Compound	Symmetry	Functional	Remark	Mixing enthalpy (reference states: Ag and Fe, both in space group Fm3̄m) [meV atom⁻¹]
AgFe	P4/mmm, No. 123	r²SCAN	doubtful: it includes the strain energy of another functional's geometry	13.13